DFT results

| compound | symmetry | case | method | extinction ratio of the wire-grid polariser at a wavelength of 273 nm [dB] | WGP transmittance at 273 nm [%] |
|---|---|---|---|---|---|
| YSc2Au6 | Immm | gap: HSE06, wavelength: 273, period: 110, width: 33, height: 165 | Meep, on r2SCAN | 36.8 | 43 |